Within DD-PBE0 on HSE06 geometries, the Vac_Ge–Vac_O center in rutile GeO2 (charge -1, spin 1/2, about Cs symmetry, nucleus: Ge with 6 O at 1.78 to 1.95 Å, 3.34 Å from the atom with the most spin, mean of 2 alike) is found to have a ⁷³Ge NQCC (eQV_zz/h) of 43.9 MHz and a ∫(ρ↑ − ρ↓) dV over the atom's Voronoi cell of -0.001 electrons.